DFT results

## Pnma YScO3(001) on Fddd Ag2SO4(011)
r²SCAN+rVV10 with HSE06 band edges results
VBO (YScO3 − Ag2SO4): 0.832 eV
CBO (YScO3 − Ag2SO4): 3.97 eV

## Na(110) [Im-3m]/Be(0001) [P6_3/mmc] interface
r²SCAN+rVV10 results
work of interfacial separation: 1.47 J m-2
smallest cross-interface atomic separation: 2.61 Å
contact potential difference Φ(Na) − Φ(Be): -2.46 eV

## Nb5Se4(110) [I4/m]/CoSi2(111) [Fm-3m] interface
r²SCAN+rVV10 results
work of interfacial separation: 1.36 J m-2
smallest cross-interface atomic separation: 2.40 Å
contact potential difference Φ(Nb5Se4) − Φ(CoSi2): -1.45 eV

## Ca2Si(100) [Pnma]/MgO(100) [Fm-3m] interface
r²SCAN+rVV10 with HSE06 band edges results
VBO (Ca2Si − MgO): 4.31 eV
CBO (Ca2Si − MgO): -1.71 eV

## tetragonal In2Sc5Si (space group I4/mcm)
DFT (r2SCAN) results
average volume per atom: 21.8 Å^3/atom

## Ag2GeS3(100) [Cmc2_1]/MoTe2(0001) [P6_3/mmc] interface
r²SCAN+rVV10 results
work of interfacial separation: 0.304 J m-2
smallest cross-interface atomic separation: 3.50 Å
dipole-induced potential shift at the interface: 0.246 eV

## PtAs2(100) [Pa-3]/BaSnO3(100) [Pm-3m] interface
r²SCAN+rVV10 results
work of interfacial separation: 1.65 J m-2
smallest cross-interface atomic separation: 1.81 Å
dipole-induced potential shift at the interface: 1.05 eV

## GaAs(110) [F-43m]/Li3Sb(110) [Fm-3m] interface
r²SCAN+rVV10 with HSE06 band edges results
VBO (GaAs − Li3Sb): -0.184 eV
CBO (GaAs − Li3Sb): 0.0939 eV

## RhTe(10-11) [P6_3/mmc]/CaF2(111) [Fm-3m] interface
r²SCAN+rVV10 results
remark: this method failed a lab check: work of separation
work of interfacial separation: 0.335 J m-2

## WB(001) [I4_1/amd]/Ru(10-10) [P6_3/mmc] interface
r²SCAN+rVV10 results
work of interfacial separation: 5.31 J m-2
smallest cross-interface atomic separation: 1.98 Å
contact potential difference Φ(WB) − Φ(Ru): -0.191 eV

## Pd(111)–LiCl(110) interface
r²SCAN+rVV10 with HSE06 band edges results
n-type Schottky barrier height: 4.32 eV

## Cd(10-10)/single-layer SnSe junction
r²SCAN+rVV10 with HSE06 band edges results
remark: this method failed a lab check: a barrier's change between two contacts, against spectra
n-type Schottky barrier height: 0.652 eV
p-type Schottky barrier height: 0.894 eV

## Sn(110) [I4_1/amd]/Hf5Si3(10-10) [P6_3/mcm] interface
r²SCAN+rVV10 results
work of interfacial separation: 2.75 J m-2
smallest cross-interface atomic separation: 2.68 Å
contact potential difference Φ(Sn) − Φ(Hf5Si3): 0.718 eV

## LiH(100) [Fm-3m]/Si(110) [Fd-3m] interface, coincidence cell 4
r²SCAN+rVV10 results
work of interfacial separation: 0.767 J m-2
smallest cross-interface atomic separation: 1.54 Å
dipole-induced potential shift at the interface: -1.63 eV

## Ir3Si(001) [I4/mcm]/Bi2TeO6(010) [Cmce] interface
r²SCAN+rVV10 results
remark: this method failed a lab check: work of separation
work of interfacial separation: 2.66 J m-2

## Sr3SnO(110) [Pm-3m]/BN(110) [F-43m] interface
r²SCAN+rVV10 results
smallest cross-interface atomic separation: 2.74 Å
dipole-induced potential shift at the interface: -1.75 eV